compound  symmetry  case  functional  remark  change in fault energy per 1% of sites, estimated for a dilute random solid solution [mJ/m²]
hexagonal Ru  P6₃/mmc  Y solute atom at an Ru lattice site near the I1 SF on (0001)  r²SCAN  this method missed its lab check; the reference site may not be converged  -29.5
Ir  Fm-3m  S on Ir's site at the coherent twin boundary on (111)  r²SCAN  this method missed its lab check; a lower structure may be missing  -10.1
cubic Cu  Fm3̄m  substitutional Al on the Cu site at the (111) extrinsic stacking fault  r²SCAN  this method missed its lab check  -5.8
cubic Ag  Fm3̄m  Ag-site Li at the (111) ISF  r²SCAN (VASP)  this method missed its lab check; no larger than its uncertainty  -0.2
cubic Rh  Fm3̄m  Rh-site Bi at the (111) ISF  r²SCAN  this method missed its lab check  -7.8